DFT results

Compound & Space group & Functional & Remark & Semi-local surface gap normalised to the bulk value, E_g,surf/E_g,bulk [%] \\
\hline
Be4Zn2SeS5 & Cm & derived from a search for surface states (r2SCAN+rVV10) & may differ on a face or cut of like energy & 99 \\
Al3AgAs2S2 & P-4m2 & derived from a search for surface states (r2SCAN) & - & 100 \\